Formula; Case; Functional; Remark; Result
bare monoclinic HfO2(001); ordered monolayer of the sulfonic acid C12H26O3S (R-SO3H → RSO3* + H*, R = dodecyl, H* on a surface anion); r2SCAN+rVV10 on rev-vdW-DF2 geometries; "this kind of calculation missed its lab check; at one density or more, includes a rearrangement of the surface"; molecular surface concentration (2.53 or 3.79, whichever has the lower energy per molecule) 2.53 molecules/nm²
clean Cu(100); ordered monolayer of the amine C8H19N (R-NH2 → RNH2*, R = octyl); optB88-vdW on rev-vdW-DF2 geometries; "this kind of calculation missed its lab check; at one density or more, not every molecule is bonded to the surface"; most stable coverage by energy per molecule (among 3.94, 4.51 and 5.26) 3.94 molecules/nm²